Simulation summary

DFT (r2SCAN) run on α-quartz O2Si (P3221), Nb atom occupying a Si lattice site (NbSi), charge +1, atom: Si with 4 O at 1.60 to 1.66 Å, 3.3 Å from the defect finished: net Bader charge on Si in the ground state = 3.22 e, change in Si Bader charge relative to the perfect crystal = -0.01 e